Sc at the Σ3 (111)[1-10] symmetric tilt grain boundary in fcc Cu, substituting for Cu on the boundary plane, one solute atom per 0.66 nm² by r²SCAN (remark: this method missed its lab check) → segregation energy relative to a substitutional site in bulk Cu (negative = favorable segregation) 0.06 eV